Calculated properties

DD-PBE0 on HSE06 geometries predicts that the H-vacancy pair (H_i–V_Zn) in zincite (zinc(II) oxide) (charge 0, spin 1/2, about C1 symmetry, nucleus: Zn with 4 O at 1.94 to 2.00 Å, 2.0 Å from the atom with the most spin, the lower in isotropic coupling's size of 2 such) has a CQ(⁶⁷Zn) of 17.1 MHz and a site spin magnetisation (Voronoi-cell integration) of 0.005 electrons.

DD-PBE0 on HSE06 geometries gives interstitial H next to interstitial O in InGaZnO4 (P2/m) (Ga and Zn ordered in rows, charge 0, spin 1/2, about C1 symmetry, nucleus: Zn with 5 O at 1.96 to 2.05 Å, 2.05 Å from the atom with the most spin) (remark: this charge is never the stable one) a CQ(⁶⁷Zn) of -15.8 MHz and a site spin magnetisation (Voronoi-cell integration) of -0.001 electrons.